First-principles data

With PBEsol on HSE06 geometries, we obtain for Ge at the Al position (Ge_Al) in α-alumina in R-3c, No. 167 (charge 0, spin 1/2, about C3 symmetry, nucleus: Al with 6 O at 1.84 to 1.99 Å, 3.46 Å from the atom with the most spin, mean of 3 alike) (remark: this charge is never the stable one; the isotropic part lacks core polarization) an isotropic ²⁷Al HFCC of 5.06 MHz and a ²⁷Al dipolar hyperfine coupling b (A_∥ = a_iso + 2b) of 0.73 MHz.